Computed values

S2 Zn1 (#58) by HSE => computed E_g (direct) 2.30 eV, density ρ 3.95 g/cc, formation energy with respect to competing phases 193 meV per atom
FeCo4Ge (Cmme) by r²SCAN => maximum magnetic moment on an individual atom 3.01 Bohr magnetons, magnetization 1.62 T, absolute DOS spin polarization at E_F 55 %, min(E_non-FM) − E_FM 37 meV per magnetic atom
Ge3 Rh2 Te3 (#148) by r²SCAN => B_0 96 GPa
Ba2 F1 In1 Sb2 (#132) by HSE => computed E_g (direct) 1.62 eV, computed energy gap including spin-orbit interaction 1.28 eV
As2 Cd1 S2 Si1 Zn2 (#115) by r²SCAN => E_form -0.55 eV/atom
Pd2 Zn5 (#72) by r²SCAN => density ρ 8.91 g/cc, formation energy with respect to competing phases 66 meV per atom, cohesion energy 2.55 eV/atom, electronic DOS g(E_F) 0.29 per eV per atom
Co8 Mo1 Nb7 Sn8 (#216), H_{i} by r²SCAN => total magnetic moment of the cell with one extra H atom relative to the pristine cell 0.00 Bohr magnetons
Mo1 Sb1 Ti1 (#139) by r²SCAN => density ρ 7.53 g/cc, formation energy with respect to competing phases 20 meV per atom, cohesion energy 4.64 eV/atom, electronic DOS g(E_F) 0.19 per eV per atom
Ba4 N4 V1 (#2) by r²SCAN => E_form -1.04 eV/atom
Cs2 Li4 O3 (001) (#139) by r²SCAN+rVV10 => semi-local DFT ionization potential (IP) 1.55 eV, electron affinity (semilocal DFT) -1.14 eV
Al2 B2 Fe3 (#65) by r²SCAN => minimum site-exchange energy of two unlike atoms 1.20 eV
O16 Re1 Tc3 Tl2 (100) (#2) by r²SCAN+rVV10 => semi-local DFT ionization potential (IP) 8.45 eV, electron affinity (semilocal DFT) 6.30 eV
alpha-B2O3 by r²SCAN => modulus of elasticity in shear 50 GPa, E 113 GPa [experiment: B2O3 (amorphous): Young's modulus = 17 GPa; B2O3 (amorphous, glass): shear modulus = 6.55 GPa (298 K)]
As3 Li1 O8 (#15) by r²SCAN+rVV10 => density ρ 5.54 g/cc, cohesion energy 4.24 eV/atom
Ga1 Gd1 O5 Ti1 (#55) by r²SCAN+U => E_form -3.17 eV/atom
Ga2 In1 N1 O3 (#160) by the study of doping limits (r²SCAN, against HSE06's band edges) => E_F − E_V at the p-type doping limit 2.50 eV, upper limit of the Fermi level under n-type doping, measured down from the CBM -0.90 eV
Bi2 O4 Pb1 (#81) by optB86b-vdW => atomic volume 18.2 Å^3/atom
ordered Cs0.5Na0.5HfTa16Bi2 (#99) by r²SCAN+rVV10 => elongation of the equilibrium crystal habit 1, flatness of the equilibrium crystal habit 11.74, surface area fraction of the dominant form on the equilibrium crystal shape 87 %, Wulff-shape surface energy Σγ_hkl A_hkl/ΣA_hkl 0.42 J/m2, sphericity of the equilibrium crystal shape 0.40
C49 TiGe2 (131) by r²SCAN (remark: on (131), next to Ti) => dissociative adsorption barrier of gas-phase H2 (r2SCAN) 0.23 eV, energy barrier for H2 dissociation from the molecularly adsorbed state (r²SCAN) 0.63 eV, DFT-r2SCAN transition-state energy for bond cleavage in H2 0.23 eV
Rh1 Sm4 Sn4 (10-1) (#12) by r²SCAN => work function 3.20 eV
CeNi2O4 (P4/nmm) by r²SCAN+U => density ρ 6.80 g/cc, formation energy with respect to competing phases 141 meV per atom
O9 Sr4 Ta2 (#165) by r²SCAN => net spin moment 0.00 μB per atom
CeNbC2 (Pnma) by r²SCAN => atomic volume 14.4 Å^3/atom
Ga7 O48 Pd2 Sc23 (#1) by HSE => atomic volume 11.4 Å^3/atom